formula, symmetry, measured, functional, result
MnCoAs, F-43m, -, r2SCAN meta-GGA, largest atomic moment 3.46 μB; magnetisation 0.82 T; size of the spin polarisation at Fermi level 98 %; lead of parallel spins over the best other order 106 meV per magnetic atom
tetragonal Ba₂YCu₃O₆, -, "ordered moment = 0.64 μB (single crystal, for Cu, neutron diffraction)", r2SCAN meta-GGA, largest atomic moment 0.50 μB; magnetisation 0.00 T; lead of parallel spins over the best other order -62 meV per magnetic atom